First-principles data

DFT (r2SCAN) run on tetragonal NiPt5Rh2 in I4/mmm, No. 139 finished: density of states N(E) averaged over approximately E_F ± 0.4 eV = 1.291 states/eV per atom, spin polarisation in the vicinity of the Fermi level = -20.30 %, highest zone-center phonon frequency of the computed cell = 228.8 1/cm, largest atomic spin magnetic moment = 1.120 μB, energy of mixing ΔE_mix (reference states: Ni3Rh and Pt3Rh, both in space group Pm-3m) = -35.43 meV atom⁻¹
HISS run on hexagonal C2GePTa4 in P-6m2, No. 187 finished: calculated energy band gap = 0.00 eV